Crystal	Space group	System	Method	Remark	Result
lanthanum lutetium oxide	P2₁/m	(100) facet, 11.9 Å thick film	r2SCAN	-	⟨d_NN⟩ 2.227 Å; film thickness (nucleus to nucleus) 10.92 Å; closest atom–atom distance 2.097 Å
half-Heusler yttrium platinum antimonide	-	(110) facet, 11.5 Å thick film	PBEsol	-	⟨d_NN⟩ 2.753 Å; film thickness (nucleus to nucleus) 9.487 Å; closest atom–atom distance 2.659 Å
Hf₂ZrCN₂	Imm2	(010) facet, 4.6 Å thick film	PBE	-	⟨d_NN⟩ 2.220 Å; film thickness (nucleus to nucleus) 2.401 Å; closest atom–atom distance 2.186 Å
ScAlGaN3	C2/c	(010) surface, 13.9 Å film	PBE	-	⟨d_NN⟩ 2.058 Å; film thickness (nucleus to nucleus) 12.22 Å; closest atom–atom distance 1.989 Å
elemental iron	Fm3̄m	(110) facet, 8.4 Å thick film	PBEsol	doubtful	⟨d_NN⟩ 2.309 Å; film thickness (nucleus to nucleus) 6.970 Å; closest atom–atom distance 2.277 Å
Cr₃Fe₄	C2/m	(100) facet, 4.1 Å thick film	PBEsol	doubtful	⟨d_NN⟩ 2.293 Å; film thickness (nucleus to nucleus) 3.709 Å; closest atom–atom distance 2.202 Å
InAl₂N₃	P3m1	(112̄0) facet, 8.1 Å thick film	PBE	-	⟨d_NN⟩ 1.901 Å; film thickness (nucleus to nucleus) 7.133 Å; closest atom–atom distance 1.789 Å
VSeTe	P3̄m1	two-dimensional crystal, 4-layer stack	PBE+D3(BJ)	-	⟨d_NN⟩ 2.549 Å; thickness t measured between outermost atomic centres 22.57 Å; mean interlayer spacing ⟨d⟩ 6.372 Å
AlCu	R3̄m	(112̄0) facet, 9.6 Å thick film	PBEsol	-	⟨d_NN⟩ 2.534 Å; film thickness (nucleus to nucleus) 8.318 Å; closest atom–atom distance 2.434 Å
ilmenite-type magnesium titanium trioxide	-	(112̄0) facet, 7.6 Å thick film	PBEsol	-	⟨d_NN⟩ 1.879 Å; film thickness (nucleus to nucleus) 6.906 Å; closest atom–atom distance 1.742 Å
Heusler Co₂MnSi	-	(110) facet, 5.8 Å thick film	LDA	-	⟨d_NN⟩ 2.329 Å; film thickness (nucleus to nucleus) 4.055 Å; closest atom–atom distance 2.260 Å
MgNi₂Ga	Fm3̄m	(110) facet, 6.2 Å thick film	r2SCAN	-	⟨d_NN⟩ 2.458 Å; film thickness (nucleus to nucleus) 4.818 Å; closest atom–atom distance 2.373 Å